Simulation summary

* triclinic V₂BiO₆ (P-1): r2SCAN+U formation energy -2.12 eV/atom
* monoclinic MnCu₃O₄ (C2/m): r2SCAN+U formation energy -1.15 eV/atom
* triclinic CaB₂TeO₆ (P1): r2SCAN meta-GGA formation energy -2.30 eV/atom
* monoclinic GaCoB (P2₁/m): r2SCAN meta-GGA formation energy -0.13 eV/atom
* orthorhombic CoVB (Pnma): r2SCAN meta-GGA formation energy -0.51 eV/atom
* Sc2MgGeP4 (Pm): r2SCAN+rVV10 formation energy -1.00 eV/atom
* Ga2Si (P2/c): r2SCAN meta-GGA formation energy 0.03 eV/atom
* monoclinic ScYTe₃ (C2/c): r2SCAN+rVV10 formation energy -1.56 eV/atom
* orthorhombic Ba₃O₄ (Cmcm): r2SCAN meta-GGA formation energy -2.41 eV/atom
* α-P3N5 (C2/c), no spin: r2SCAN+rVV10 formation energy -0.46 eV/atom; vs measured: P3N5 (phase not stated): formation enthalpy -71.4 kcal/mol (298 K)
* triclinic TiNi₃Te₅ (P-1): r2SCAN+rVV10 formation energy -0.41 eV/atom
* Zn2CoO4 (I-42d): r2SCAN+U formation energy -1.25 eV/atom